Calculated properties

Al4AsP3 (space group P3m1) was studied in DFT-PBEsol, where its effective mass of electrons equals 0.33 m0.